With DFT-HSE06, we obtain for GaAgCdSe₂S in P1 (same cell size and shape as MgAgGaSe₂S) a ⟨dNN⟩ of 2.388 Å and an average distance from the Cd site to its 4 nearest neighbors of 2.582 Å.
Calculations on GaAu₂Ti₃ in P4/mmm (same cell size and shape as Ti₃Pt₂Ga) with DFT-r2SCAN yield a ⟨dNN⟩ of 2.756 Å and an average distance from the Au site to its 12 nearest neighbors of 2.812 Å.
Calculations on W3CuAl2 in P2/m (on the lattice of Ti3CuAl2) with DFT-r2SCAN yield a ⟨dNN⟩ of 2.690 Å and an average distance from the W site to its 12 nearest neighbors of 2.791 Å.
With DFT-r2SCAN, we obtain for Al₃Pt₄Ti in I4/mmm (same cell size and shape as TiRu₄Al₃) a ⟨dNN⟩ of 2.589 Å and an average distance from the Pt site to its 14 nearest neighbors of 2.774 Å.